We ran DD-PBE0 on HSE06 geometries on Sb on Si's site next to Zn on Si's site in diamond cubic Si (space group Fd-3m) (charge 0, spin 1/2, about Cs symmetry, nucleus: Si with 4 Si at 2.35 to 2.36 Å, 3.79 Å from the atom with the most spin, mean of 2 alike, the lower in isotropic coupling's size of 2 such) (remark: probably depends on the cell's size; the isotropic part lacks core polarization) and found that its isotropic ²⁹Si hyperfine coupling a is -4.08 MHz and its axial ²⁹Si hyperfine coupling b (A∥ = a + 2b) is -2.28 MHz.